Computed values

Zn on AlGaAs2(110)
functional: r²SCAN with HSE06 band edges
remark: this method failed a lab check: a barrier's change between two contacts on one III–V crystal; this method failed a lab check: a barrier's change between two nitrides or other such compounds on Si or Ge
φBn: 1.05 eV
φBp: 0.694 eV

cubic RbCl(100) on trigonal SnS₂(0001)
functional: r²SCAN+rVV10 with HSE06 band edges
valence band lineup (RbCl measured from SnS₂): 0.235 eV
conduction band lineup (RbCl measured from SnS₂): 4.24 eV

monoclinic As₂Te₃(001) on orthorhombic BaZnF₄(110)
functional: r²SCAN+rVV10 with HSE06 band edges
valence band lineup (As₂Te₃ measured from BaZnF₄): 3.35 eV
conduction band lineup (As₂Te₃ measured from BaZnF₄): -3.15 eV

cubic RbGeI₃(110) on cubic BaSnO₃(110)
functional: r²SCAN+rVV10 with HSE06 band edges
valence band lineup (RbGeI₃ measured from BaSnO₃): 2.45 eV
conduction band lineup (RbGeI₃ measured from BaSnO₃): 0.228 eV